HISS+SOC predicts that the (100) surface of Pb5CdS6 (C2/m) (10.1 Å film) (remark: doubtful: it includes the strain energy of another functional's geometry) has a γ_surf of 0.32 J/m^2. DFT-PBEsol gives the (010) surface of WInO4 (Cmmm) (10.5 Å film) a γ_surf of 0.73 J/m^2. DFT-HSE06 gives the (110) face of BaIr₈P₄ (I4/m) (22.0 Å thick) (remark: doubtful: it includes the strain energy of another functional's geometry) a γ_surf of 1.95 J/m^2. DFT-HSE06 gives the (110) face of Y₂FeIrGa₄ (Amm2) (8.9 Å thick) (remark: not the ground state; doubtful: it includes the strain energy of another functional's geometry) a γ_surf of 1.61 J/m^2.